{"compound": "As in Al8Ga28N36", "method": "VASP (PBE+U)", "transition level referenced to the VBM [eV]": 0.3470, "nonradiative hole capture barrier [eV]": 0.00741, "log₁₀ of the hole capture coefficient C_p [cm³/s]": -6.44, "E_em [eV]": 3.14}
{"compound": "TaC electrode on the HfO2/SiO2 bilayer (1.8 nm/0.7 nm) with 2 N at the O plane and 1 Ti at the cap plane", "method": "PBE", "W_sep [J/m^2]": 5.55}